DFT results

Compound  Symmetry  Functional  Remark  top zone-centre optical mode [cm^-1]
Cu3F2Br4  I4/mmm  PET-MAD-S 1.6 (machine-learned potential)  without LO-TO splitting  568